Calculated properties

Crystal  Symmetry  Case  Functional  Remark  Result
Al2PAs  Cm  -1.6% biaxial strain in the (001) plane  PBE  -  largest P–ligand distance in the first coordination shell 2.402 Å; strain component in the direction normal to (001) 0.837 %
Sn2SSe  Pmn21  -  rev-vdW-DF2  -  crystal density 5.575 g/cc; average nearest-neighbour interatomic distance 2.716 Å; lattice parameter a 4.109 Å; lattice parameter b 11.46 Å; unit cell dimension c 4.406 Å; average nearest-neighbor distance at the 3-coordinate Sn site 2.745 Å
D022 MoAl3  -  -  EAM (force field)  doubtful: it relaxed to a cell whose proportions differ from the given one's by over 8%  polycrystalline shear modulus in the Voigt-Reuss-Hill approximation 20.03 GPa; aggregate Young's modulus Y (VRH) 53.51 GPa; elastic constant C11 75.55 GPa; elastic constant C12 47.50 GPa; elastic constant C13 44.49 GPa; elastic constant C33 66.25 GPa
tetragonal Sr2ScNbO6  I4/m  -  PBEsol  doubtful  hole conductivity effective mass (directional harmonic mean) 2.226 m₀